RPBE predicts that grain boundary diffusion of Ti along the Σ7 (321)[-111] symmetric tilt boundary in fcc Al (remark: the same calculation in r2SCAN missed its lab check; metastable, as the host can rebuild around the defect) has an energy of the Ti_Al–V_Al pair relative to the most stable Ti state there of 0.36 eV.